Simulation summary

an adlayer of Cp on Si/Ti-terminated Ti5Si3(0001) (1.44 nm² cell) was studied in rev-vdW-DF2 (remark: the surface itself rearranges; a forced packing, past saturation), where its φ (coverage 4.9 nm⁻²) equals 4.61 eV and its layer-averaged Bader charge of the adsorbates at a surface density of 4.9 nm⁻² equals -0.60 e. Within HISS, an Au dopant on an Al site (AuAl) in wurtzite AlN [P6_3mc] (net spin 3 μB at charge +1 and 2 μB at charge 0) (remark: such values missed their lab check) is found to have a spectral width of the emission at T = 0 K (e⁻ capture, initial q = +1) of 0.41 eV and a full width at half maximum of the emission band at 0 K for hole capture at charge 0 of 0.42 eV. Within r2SCAN on HSE06 geometries, Cd on C's site in C [Fd-3m] (charge +1, spin 3/2, about Td symmetry, nucleus: C with 4 C at 1.52 to 1.54 Å, 3.66 Å from the atom with the most spin, mean of 12 alike) (remark: in a test radical the isotropic part was over 25% off the all-electron value) is found to have an isotropic ¹³C hyperfine coupling constant of 2.53 MHz and a dipolar part of the ¹³C hyperfine interaction, (A∥ − A_iso)/2 of 0.63 MHz. Within r²SCAN, an oxygen divacancy (VO–VO) in zircon-type ZrSiO4 (charge -2, atom: Zr with 5 O at 2.14 to 2.52 Å and 1 Si at 2.69 Å, 1.7 Å from the defect) (remark: the vacancy's electrons may be shared out unevenly) is found to have a ground-state Bader charge of Zr of 2.03 e and a change in Zr Bader charge relative to the perfect crystal of -0.72 e. A vanadium dopant on a Ge site in rutile GeO2 (charge 0, spin 1/2, about D2h symmetry, nucleus: Ge with 6 O at 1.87 to 1.92 Å, 2.89 Å from the atom with the most spin, mean of 2 alike) was studied in DD-PBE0 on HSE06 geometries (remark: the isotropic part lacks core polarization), where its ⁷³Ge Fermi contact hyperfine interaction equals -26.0 MHz and its anisotropic ⁷³Ge hyperfine coupling constant b (A∥ = a + 2b) equals -0.51 MHz. C on Si's site near the interface of nitrided SiO2 on the polar faces of 4H-SiC (0.7 Å into the 4H-SiC from interface 1, the Si face, (0001), of 4H-SiC against nitrided SiO2) was studied in TASK (remark: one site in one model; one charge is only metastable; the same calculation in HSE06 missed its lab check), where its thermodynamic charge-state transition energy (+2/+1) measured from the valence band top of 4H-SiC equals -0.61 eV. Within HSE06, O-deficient site (V_O) with added N close to the a-Al2O3/a-InGaZn4O7 interface (2.2 Å into the amorphous InGaZn4O7 from interface 1) (remark: one site in one model; the defect moves or rebonds away from this site; this method missed its lab check) is found to have an isotropic 14N hyperfine parameter at the most spin-polarized atom in charge state +4 of 47.8 MHz. Within r2SCAN + transition-state theory, chlorine interstitial (Cl_i) in amorphous In-Ga oxide with In:Ga = 1:1 (mean over sites) (remark: a learned potential made the glass; not checked against measurements; a lower hop is often missed; one hop doesn't show how mobile it is) is found to have a log10 of the lowest-barrier hop rate per second, charge -1, Cl moving to another site, at 100 °C of -5.0, a log10 of the lowest-barrier hop rate per second, charge -1, Cl moving to another site, at 250 °C of 0.2 and a log10 of the lowest-barrier hop rate per second, charge -1, Cl moving to another site, at 400 °C of 3.1. Within DD-PBE0, F on O's site in amorphous In-Ga-Zn oxide (In:Ga:Zn = 5:1:6) (at an O site originally bonded to Zn at 1.91 Å, Zn at 1.93 Å, Zn at 1.94 Å, Zn at 1.98 Å) (remark: a learned potential made the glass; not checked against measurements; one site in one model) is found to have a Fermi level, counted upwards from the conduction band minimum, at which the ion takes two electrons and parts into a neutral O vacancy and a distant ion (charge +1) of 0.16 eV. Within DD-r2SCAN, a Rh dopant on a Ti site (RhTi) in rutile TiO2 (net spin 2 μB at charge +1 and 1 μB at charge 0, in a metastable form at charge +1 and 0) (remark: depends on the cell's size; such values missed their lab check) is found to have a vertical emission energy for radiative electron capture at charge state +1 of 1.87 eV and a Franck-Condon photoionization energy for electron release from charge 0 of 3.22 eV. Within PBEsol, TaAl3 [I4/mmm] (D022 structure, in shear on (001) along [010], other stresses relaxed) (remark: past the first instability in r2SCAN) is found to have a shear force per unit deformed area at 24.5% shear strain of 17.3 GPa, a shear force per unit deformed area at 28% shear strain of 17.8 GPa and a shear force per unit deformed area at 31.5% shear strain of 17.4 GPa. Within r²SCAN, an O vacancy with added H near the interface of monoclinic HfO2(001) on amorphous SiO2 (1.5 Å into the monoclinic HfO2 from interface 1) (remark: one site in one model; the defect moves or rebonds away from this site; the passivant doesn't stay bonded at the defect; its depth differs with its charge; not checked against measurements) is found to have a binding energy of H relative to a free H atom (positive if bound), charge state +2 before and after binding of 1.18 eV, a binding energy (positive if bound) relative to a free H atom (Fermi level at the VBM of monoclinic HfO2) of 4.28 eV and a binding energy (positive if bound) relative to a free H atom (Fermi level at mid-gap of monoclinic HfO2) of 1.99 eV.